Simulation summary

r2SCAN gives Mn6RbGe2 (P4/mmm, tetragonal) a computed bandgap of 0.00 eV.